Computed values

crystal & space group & theory & remark & result & experimental value \\
\hline
Sr$_{2}$MnAlAsO$_{3}$ & P4/nmm, #129 & r2SCAN & - & enthalpy of formation -2.49 eV per atom & - \\
Na$_{2}$Mn$_{2}$Cl$_{3}$F$_{3}$ & R32, #155 & r2SCAN & - & calculated density 2.98 g/cm3; signed distance to the hull of all other phases (positive above) 33 meV per atom; atomization energy per atom 3.87 eV per atom & - \\
rubidium potassium chromium selenide RbKCr$_{2}$Se$_{2}$ & P4mm, #99 & r2SCAN & - & enthalpy of formation -0.73 eV per atom & - \\
NdAc intermetallic & P4/mmm, #123 & r2SCAN & 4f moments left out & net magnetization 0.00 μB per atom & - \\
Fe5F14 & P-1 & r2SCAN+U & - & enthalpy of formation -2.59 eV per atom & - \\
BeGaBS4 & P222 & HSEsol & - & theoretical smallest valence-to-conduction band separation at the same k-point 3.09 eV; calculated density 3.20 g/cm3 & - \\
lithium copper aluminum selenide Li$_{4}$CuAlSe$_{4}$ & P$\bar{1}$, #2 & r2SCAN+rVV10 & - & enthalpy of formation -1.14 eV per atom & - \\
rubidium cobalt vanadium chloride Rb$_{2}$CoVCl$_{6}$ & Pnnm, #58 & r2SCAN & - & enthalpy of formation -1.79 eV per atom & - \\
LiAl$_{3}$Sb$_{2}$Te$_{2}$ & F$\bar{4}$3m, #216 & r2SCAN & - & calculated density 4.13 g/cm3; signed distance to the hull of all other phases (positive above) 110 meV per atom; atomization energy per atom 3.20 eV per atom & - \\
lithium pertechnetate & Fd$\bar{3}$m, #227 & r2SCAN & - & net magnetization 0.00 μB per atom & - \\
BaMgAsF & P4/nmm, #129 & r2SCAN & - & calculated density 4.57 g/cm3; signed distance to the hull of all other phases (positive above) -32 meV per atom; atomization energy per atom 4.20 eV per atom & - \\
PbFCl-type zirconium oxysulfide & - & r2SCAN & - & calculated density 5.60 g/cm3; signed distance to the hull of all other phases (positive above) 29 meV per atom; atomization energy per atom 6.60 eV per atom & ZrOS (phase not stated): density = 4.87 g/cm³ \\
lithium thorium selenide Li$_{2}$ThSe$_{3}$ & R$\bar{3}$, #148 & HSE06 & - & theoretical band gap E$_{g}$ 2.85 eV & - \\
sodium lithium oxide Na$_{5}$LiO$_{3}$ & Cm, #8 & PBE & - & net magnetization 0.00 μB per atom & - \\
CuGeI3 & P3m1 & r2SCAN+D4 & - & cell volume per atom 32.5 Å^3/atom & - \\
RbMnPO$_{4}$ & Pna2$_{1}$, #33 & r2SCAN+U & - & net magnetization 0.00 μB per atom & - \\